Simulation summary

With r2SCAN+rVV10, we obtain for HgBe4Te5 [P-4m2] a formation energy of -0.37 eV/atom.